Calculated properties

When Li2Pt3B (P4332, #212) is calculated with rev-vdW-DF2, the formation energy per atom is -0.55 eV per atom.